DFT results

| Formula | Space group | Method | Remark | Result |
|---|---|---|---|---|
| tetragonal YGa₃N₄ (yttrium gallium nitride) | I-42m, #121 | HSE06 hybrid DFT | - | volume per atom 13 Å³/atom |
| hexagonal HfPtSi (hafnium platinum silicide) | P6₃mc, #186 | r2SCAN meta-GGA | - | a 4.204 Å; unit-cell parameter c 6.612 Å; calculated density 13.18 g/cm³; average distance from each atom to its closest neighbor 2.574 Å |
| trigonal SrHfNb₂O₈ (strontium hafnium niobium oxide) | P-3m1, #164 | r2SCAN meta-GGA | without LO-TO splitting | top zone-centre optical mode 956 cm⁻¹ |
| rhombohedral ordered CdS₀.₈Se₀.₂ | R3m, #160 | HSE06 hybrid DFT | - | calculated energy band gap 1.7 eV |